DFT results

rock-salt BaO (space group Fm-3m, No. 225), pressurized to 2 GPa
functional: MN15-L
computed band-gap energy: 1.92 eV
observed: BaO (Fm-3m) at ambient pressure: band gap = 3.9 eV

As2 Ga4 P1 Sb1 (space group P-4m2, No. 115)
functional: DFT-HSE06
computed band-gap energy: 1.18 eV